Computed values

the TiN(100) surface carrying 5.6 adsorbed oxygen atoms per nm², with no adsorbates beforehand (cell area 0.71 nm²) was studied in r2SCAN+rVV10 (remark: a rebuilt layer, which a real surface needn't reach), where its broken backbonds per supercell equals 12.
Within r2SCAN+rVV10, HF-dosed m-HfO2(-111), initially clean, at an uptake of 6.9 HF nm⁻² (cell area 1.31 nm²) (remark: a rebuilt layer, which a real surface needn't reach) is found to have a broken backbonds per supercell of 6.
AlN(10-10) (initially clean) + 2.2 HCl(ads) per nm² (cell area 0.93 nm²) was studied in r2SCAN+rVV10, where its broken backbonds per supercell equals 0.0.
Within r2SCAN+rVV10, initially bare Cu(110), after adsorbing 8.4 Br per nm² (0.72 nm² cell) is found to have a broken backbonds per supercell of 0.0.
a rearranged form of amorphous Si3N4 with NH2 and NH, after adsorbing 3.4 HCl per nm² (1.16 nm² cell) was studied in r2SCAN+rVV10 (remark: a rebuilt layer, which a real surface needn't reach; one patch of a glass that a learned potential made), where its broken backbonds per supercell equals 4.
Within r2SCAN+rVV10, initially bare Al(100), after adsorbing 18.9 F per nm² (1.27 nm² cell) (remark: a rebuilt layer, which a real surface needn't reach) is found to have a broken backbonds per supercell of 42.
Within r2SCAN+rVV10, initially bare rutile TiO2(110), after replacing 7.8 O per nm² by 2 Cl each (1.15 nm² cell) (remark: a rebuilt layer, which a real surface needn't reach; sensitive to the slab's thickness) is found to have a broken backbonds per supercell of 5.
4H-SiC(0001), with one H on each top Si atom, after adsorbing 2.0 HCl per nm² (cell area 0.98 nm²) was studied in r2SCAN+rVV10 (remark: a rebuilt layer, which a real surface needn't reach; on the hexagonally stacked one of this polytype's two terraces), where its broken backbonds per supercell equals 3.